{"formula": "pristine InP(110)", "case": "surface P atom (bonded to 3 In, and to Ga of the adsorbate; 0.3 Å below the adsorbate-free surface's top heavy atom) beside reacted GaMe3 (split into C2H6Ga (on P) and CH3 (on In)), coverage 0.68 per nm²", "xc": "r2SCAN on r2SCAN+rVV10 geometries", "remark": "other products may be lower", "ground-state partial charge on P from Bader analysis [e]": -0.95, "QTAIM charge of P in the presence of the core hole, including the hole's charge [e]": -0.95}